First-principles data

crystal & symmetry & case & theory & remark & result \\
\hline
NiAuTe & F-43m & - & hybrid DFT (HSE06) & - & density of states within about 0.2 eV of the Fermi energy 0.379 states/eV per atom; average Fermi velocity 8.329 10⁵ m/s \\
Sr2SnO3Se & Ama2 & - & DFT (r2SCAN) & - & volume per atom 20.6 Å^3/atom \\
Pd2Cl5F3 & Cm & -2.4% biaxial strain in the (001) plane & DFT (r2SCAN) & - & largest Pd–ligand distance in the first coordination shell 2.439 Å; perpendicular strain ε⊥ along the (001) normal 2.756 % \\
Mo3B2 & P4/mbm & - & SOGGA & - & density of states within about 0.2 eV of the Fermi energy 0.479 states/eV per atom \\
ordered AgBr0.5I0.5 & P42cm & - & HSE06+D3(BJ) & doubtful: it relaxed to a cell whose proportions differ from the given one's by over 8%; without LO-TO splitting & ω_max(Γ) 251 cm⁻¹ \\
In2AlGaSe4 & P1 & - & hybrid DFT (HSE06) & - & heat of formation -0.67 eV/atom \\
GaB2As3 & P3m1 & - & DFT (r2SCAN) & - & density ρ 5.290 g/cc; average nearest-neighbor distance 2.128 Å; length of lattice vector a 3.583 Å; c 8.926 Å; As-site bond distance averaged over the first neighbor shell 2.146 Å \\
KTaN2 & I-42d & - & PET-MAD-S 1.6 (machine-learned potential) & - & elastic stiffness c44 17.56 GPa; Poisson's ratio (Voigt–Reuss–Hill average) 0.320; longitudinal acoustic velocity (polycrystalline average) 3.841 km s⁻¹; transverse sound velocity vt of the polycrystalline aggregate 1.975 km s⁻¹; ΘD (elastic) 249.1 K \\